r²SCAN-D4/SMD//B3LYP-D4 gives the breaking of the Y-O bond in a cluster model of Y2O3, YCl2(H2O)-OY(OH)2(H2O), on reaction with HF in the aqueous phase (microsolvated by 3 extra waters, 1 mol/L etchant, metal binds the entering ligand first) (remark: this method missed its lab check; another path, with a much lower barrier, may be taken instead; the metal has fewer neighbors than in many solids, so may react far more easily than its film; the metal may hold too few waters; ωB97M-V's barriers on metals are below measured ones; forms with a further bridge, which can be much lower, were left out) a Gibbs energy barrier at 25 °C (largest rise from the reactants or any minimum reached first) of 43.6 kJ/mol and a log10 of the Eyring rate per bond in s⁻¹ (25 °C, 1 mol/L of etchant) of 5.2.

ωB97M-V/SMD//B3LYP-D4 predicts that aqueous oxidation of an edge SiH2-Si linkage in an H-terminated 10-atom Si cluster that represents the (100) surface, by peracetic acid in the presence of HF (microsolvated by 3 additional waters, 1 M etchant with its components preassociated, oxidation via a stepwise route) (remark: this method missed its lab check) has a Gibbs energy barrier at 25 °C (largest rise from the reactants or any minimum reached first) of 120.8 kJ/mol and a log10 of the Eyring rate per bond in s⁻¹ (25 °C, 1 mol/L of preassociated etchant) of -8.4.

r²SCAN-D4/SMD//B3LYP-D4 gives H3O⁺-mediated Ge–Si bond hydrolysis in GeH(OH)2–SiH3 (SiGe cluster model) in aqueous solution (3 additional explicit waters, etchant concentration 1 mol/L, direct mechanism with no adduct formation, alternative to the lowest-energy path located) (remark: this method missed its lab check; probably too high, as the hydronium must stay beside the bond; ωB97M-V's barriers for Ge and SiGe are far above those from measured etch rates) a Gibbs energy barrier at 25 °C (largest rise from the reactants or any minimum reached first) of 196.2 kJ/mol.

ωB97M-V/SMD//B3LYP-D4 predicts that H3O⁺-mediated Si–N bond hydrolysis in SiF3–NHSi(CH3)3 (SiCN cluster model) in aqueous solution (explicit solvation by 3 further H2O, 1 mol dm⁻³ etchant, associative mechanism as an alternative to the lowest route found) (remark: this method missed its lab check; probably too high, as the hydronium must stay beside the bond; ωB97M-V's Si-N barriers are far below those from measured etch rates) has a Gibbs energy barrier at 25 °C (largest rise from the reactants or any minimum reached first) of 59.0 kJ/mol.

LC-ωPBE-D3(BJ)/SMD//B3LYP-D4 gives NH3-assisted hydrolysis of the Si–O bond in the SiO2 cluster model Si(OSiH3)(OH)F-OSiH3 in aqueous solution (3 additional explicit H₂O, etchant at 1 mol L⁻¹, associative reaction path) (remark: this method missed its lab check) a Gibbs energy barrier at 25 °C (largest rise from the reactants or any minimum reached first) of 49.5 kJ/mol and a log10 of the Eyring rate per bond in s⁻¹ (25 °C, 1 mol/L of etchant) of 4.1.

ωB97M-V/C-PCM//B3LYP-D4 predicts that the aqueous cleavage of the Si-O bond of Si-OH at a bridgehead of the cage Si(OSiH2O)3SiH (a cluster model of SiO2) by H3PO4 (3 additional explicit H₂O, etchant at 1 mol L⁻¹, associative reaction path) (remark: this method missed its lab check) has a Gibbs energy barrier at 25 °C (largest rise from the reactants or any minimum reached first) of 64.7 kJ/mol and a log10 of the Eyring rate per bond in s⁻¹ (25 °C, 1 mol/L of etchant) of 1.5.

PBE0-D3(BJ)/SMD//B3LYP-D4 predicts that the oxidation of the Ge–Ge bond in the Ge model cluster GeH2(GeH3)-GeH3 by aqueous H2O2 (concerted oxidation with 6 additional explicit waters, etchant concentration 1 mol L⁻¹) (remark: this method missed its lab check; another saddle is lower in this method; ωB97M-V's barriers for Ge and SiGe are far above those from measured etch rates) has a Gibbs energy barrier at 25 °C (largest rise from the reactants or any minimum reached first) of 168.7 kJ/mol and a log10 of the Eyring rate per bond in s⁻¹ (25 °C, 1 mol/L of etchant) of -16.8.

ωB97M-V/SMD//B3LYP-D4 predicts that H3PO4-assisted hydrolysis of the Si–O bond in the SiO2 cluster model Si(OH)3-OSi(OSiH3)3 in aqueous solution (explicit solvation by 3 further H2O, 1 mol dm⁻³ etchant, associative mechanism as an alternative to the lowest route found) (remark: this method missed its lab check) has a Gibbs energy barrier at 25 °C (largest rise from the reactants or any minimum reached first) of 70.2 kJ/mol.

LC-ωPBE-D3(BJ)/SMD//B3LYP-D4 predicts that the aqueous cleavage of the Si-N bond of Si(OPO(OH)2)(OH)2-NHSiH3 (a cluster model of nitride in phosphoric acid) by H3PO4 with H3O⁺ (associative reaction path, 1 M etchant as a preformed complex, 3 added explicit waters) (remark: this method missed its lab check; ωB97M-V's Si-N barriers are far below those from measured etch rates) has a Gibbs energy barrier at 25 °C (largest rise from the reactants or any minimum reached first) of 31.2 kJ/mol and a log10 of the Eyring rate per bond in s⁻¹ (25 °C, 1 mol/L of preassociated etchant) of 7.3.

LC-ωPBE-D3(BJ)/SMD//B3LYP-D4 gives the aqueous-phase hydrolysis of the Ge-O linkage by water in the Ge(OH)-OGeOH cluster representing GeO (pure water, 3 explicit water molecules added, via the associative pathway) (remark: this method missed its lab check) a Gibbs energy barrier at 25 °C (largest rise from the reactants or any minimum reached first) of 30.0 kJ/mol and a log10 of the Eyring rate per bond in s⁻¹ (25 °C, in pure water) of 7.5.

LC-ωPBE-D3(BJ)/SMD//B3LYP-D4 predicts that the aqueous cleavage of the Sn-O bond of Sn(CH3)(OH)2-OSn(OH)2CH3 (a cluster model of a tin-oxo resist) by oxalic acid (3 further explicit waters, etchant at 1 mol/L, a path on which the metal first binds the new group) (remark: this method missed its lab check; the metal has fewer neighbors than in many solids, so may react far more easily than its film; the metal may hold too few waters; ωB97M-V's barriers on metals are below measured ones; forms with a further bridge, which can be much lower, were left out) has a Gibbs energy barrier at 25 °C (largest rise from the reactants or any minimum reached first) of 33.3 kJ/mol and a log10 of the Eyring rate per bond in s⁻¹ (25 °C, 1 mol/L of etchant) of 7.0.

ωB97M-V/C-PCM//B3LYP-D4 gives the aqueous-phase hydrolysis of the Y-O linkage by water in the Y(OH)F(H2O)-OY(OH)2(H2O) cluster representing Y2O3 (hydrolytic cleavage in neat water with 3 additional explicit waters) (remark: this method missed its lab check; the metal has fewer neighbors than in many solids, so may react far more easily than its film; the metal may hold too few waters; ωB97M-V's barriers on metals are below measured ones; forms with a further bridge, which can be much lower, were left out) a Gibbs energy barrier at 25 °C (largest rise from the reactants or any minimum reached first) of 49.0 kJ/mol and a log10 of the Eyring rate per bond in s⁻¹ (25 °C, in pure water) of 4.2.